First-principles data

## anatase modification of TiO2, epitaxial (001) film, -0.5% in-plane biaxial strain, I41/amd symmetry
G0W0@PBEsol on r2SCAN+rVV10 geometries results
remark: not checked against measurements
calculated bandgap: 3.96 eV

## WS2/MoS2/WS2 trilayer with AbA BaB AbA stacking, site order bottom to top, uppercase = anion, coherently strained layers
LDA results
remark: not checked against measurements; the LDA lacks long-range dispersion
interlayer binding energy per van der Waals gap: 12.89 meV Å⁻²

## In2O3 (Ia-3) doped on In sites at an atomic ratio Lu/(Lu + In) = 6.25% (1.9×10²¹ cm⁻³), ordered neutral dopants, site CN = 6 (O neighbors), undoped-host lattice (r2SCAN), site sym. 2, w/o SOC
r2SCAN results
remark: not checked against measurements; another form is close in energy, and other methods may prefer it
calculated energy gap between the highest occupied and lowest unoccupied bands of the doped cell on the k-point mesh: 1.816 eV

## AlN in the wurtzite structure, (0001)-oriented film, 0% biaxial strain
r2SCAN+rVV10 results
remark: not checked against measurements
stiffened longitudinal acoustic velocity along c: 11.21 km/s

## AlH(CH3)Cl* → AlHCl* + CH3* on Al/Ir-terminated IrAl(110)
harmonic transition-state theory on r2SCAN+rVV10//rev-vdW-DF2 results
remark: the same calculation in rev-vdW-DF2 missed its lab check on barriers; a bond is so stretched that an adsorbate may be little more than its pieces
log10(k1/s⁻¹), forward step, T = 200 °C: 4.9
log10(k1/s⁻¹), forward step, T = 300 °C: 6.1
log10(k1/s⁻¹), forward step, T = 400 °C: 7.1
log10 of the reverse reaction rate per site in s⁻¹ at unit coverages and 300 °C: 5.7

## Rh [Fm-3m], free-standing 1.76 nm thick (111) film, 8 atomic layers, with 8 N atoms/nm² adsorbed in an ordered layer on the top face, 300 K, current along [1-21]
PBEsol on rescaled r2SCAN geometries results
remark: not checked against measurements; functionals differ widely on its moments
ballistic Landauer conductance per width: 36.1 G₀/nm
ballistic conductance normalised to cross-sectional area: 1.60 ×10¹⁵ S/m²
per-area ballistic conductance ratio (G/A)/(G/A)_bulk: 0.690
conductivity relative to bulk at the same constant relaxation time: 0.475

## saddle point for the gas-phase WO2Cl2 + AlH3 → WH(O)2Cl + AlH2Cl ligand-exchange reaction, singlet channel, step 2 out of 2
ωB97X-D3(BJ) results
separation of the aluminum and chlorine atoms between which the reaction forms a bond: 2.22 Å
Mayer bond order of the Al–Cl bond formed in the reaction: 0.80

## the aqueous equilibrium C6H11N3O2²⁺ ⇌ C6H10N3O2⁺ + H⁺, ligand, in any protonation state: L-histidinate
ωB97M-V/SMD//B3LYP-D4 with no outer waters and a literature proton hydration energy results
remark: this method missed its lab check; the method's mean absolute error on like measurements is 3.0 log units
pK_a at 25 °C: -2.0
standard molar Gibbs energy of reaction at 25 °C: -11.5 kJ/mol

## amorphous InGaZnO4 of low density (5.24 g/cm³), O atom (neighbours Ga at 1.85 Å (which has 4 O), Ga at 1.88 Å (4 O), In at 2.23 Å (5 O); 2.75 Å from the defect) at interstitial H (charge -1; as H on metal; nearest metals In at 1.7 Å, Ga at 2.7 Å, Zn at 3.0 Å, Zn at 3.3 Å and Ga at 3.5 Å)
r2SCAN results
remark: such values missed their lab check; a learned potential made the glass; usually not the lowest form at this charge
¹⁷O quadrupole coupling constant (C_Q): 5.57 MHz
asymmetry parameter η of the electric field gradient tensor: 0.64

## Au2Ga [Cmc2_1], r2SCAN-relaxed structure, a < c < b
PBEsol + Boltzmann transport with a constant relaxation time results
remark: the same calculation in r2SCAN missed its lab check on Hall coefficients for a constant mean free path
low-field Hall coefficient R0 for H ∥ a at T = 295 K: -3.37 ×10⁻¹⁰ m³/C
ordinary RH (B ∥ b, B → 0, 295 K): 2.23 ×10⁻¹⁰ m³/C
low-field ordinary RH (295 K, H ∥ c): 5.41 ×10⁻¹⁰ m³/C
ordinary Hall coefficient R0 in the weak-field limit at 295 K, averaged over directions (negative for electron-like carriers): 1.43 ×10⁻¹⁰ m³/C

## clean Cu(100) single-crystal surface, ordered monolayer of the thiol C11H24S (R-SH → RS* + ½ H2, R = undecyl), surface density 4.51 molecules per nm², 2 in each cell
r2SCAN+rVV10 on rev-vdW-DF2 geometries results
remark: not checked against measurements
work function Φ of the uncoated substrate: 4.65 eV

## B_Al in Al(111) (site depth 2.4 Å), B does not stay on-site when relaxed
rev-vdW-DF2 results
remark: this method missed its lab check on pure metals; a whole plane shifted sideways, so it may depend on the slab's size; metastable, as a structure with a displaced host atom lies lower
B-on-Al defect formation energy E_f (chemical potentials: gas-phase BH3 − 3/2 H2 for B, elemental solid for Al): 0.52 eV
segregation energy relative to the equivalent site 4.7 Å below the surface (negative if this site is favored): -0.15 eV

## OH-terminated amorphous HfO2 (6.7 OH nm⁻²), reaction Hf(NMe2)4 → HfC8H24N4(H)* (in which the surface's O-H bond parts, with what it took from the surface in brackets; Hf(NMe2)4 = tetrakis(dimethylamido)hafnium) at a full inhibitor layer of butylphosphonic acid (bound by BuPO3H2 + OH* → PC4H10O3* + H2O; 3.3 per nm²), less one molecule per cell,, 1.19 nm² of surface per supercell
rev-vdW-DF2//r2SCAN+rVV10 results
remark: not checked against measurements; from a constrained structure, not a true saddle; one patch of a glass that a learned potential made
TS energy relative to separated reactants: -0.73 eV
TS energy on the inhibited surface relative to that on the uninhibited surface, each at its best site: 1.14 eV

## amorphous indium gallium zinc oxide with an atomic ratio of In:Ga:Zn = 1:4:1, O atom (bonded to 2 In and 1 Zn at 1.97 to 2.15 Å), melt-quench model no. 1, without defects
HSE06 on r2SCAN geometries results
remark: such values missed their lab check; a learned potential made the glass; the sign means little, as η is near 1
¹⁷O quadrupole coupling constant (C_Q): -4.16 MHz

## H/Ge(110) surface, H-covered everywhere but the reaction site, reaction SiCl4(g) → SiCl3* + Cl* (dissociative adsorption) at two bonded surface atoms (bare Ge and bare Ge), slab model with a 1.36 nm² lateral cell
r2SCAN+rVV10 results
remark: this method missed its lab check on barriers
Ea from the adsorbed state: 0.60 eV
transition state energy with respect to the isolated reactants: 0.24 eV
energy barrier of the reverse step: 1.73 eV
overall reaction barrier, maximum energy rise from any state to a subsequent state: 0.60 eV

## the aqueous cleavage of the Si-Si bond of SiH(OH)2-SiH3 (a cluster model of silicon) by F⁻, 3 further explicit waters, etchant at 1 mol/L, associative path
ωB97M-V/C-PCM//B3LYP-D4 results
remark: this method missed its lab check
G_rel of the reactant complex (RC) at 25 °C, with the infinitely separated reactants set to zero: 9.2 kJ/mol
free energy of the Si–F bond-forming transition state TS1 relative to the isolated reactants at 25 °C: 31.3 kJ/mol
ΔG(INT) vs. separated reactants (adduct, 25 °C): 21.6 kJ/mol
G_rel(TS2) for Si-Si scission and H transfer (T = 25 °C, isolated reactants = 0): 31.4 kJ/mol
relative Gibbs energy of the post-reaction complex (25 °C, separated reactants as zero): -94.3 kJ/mol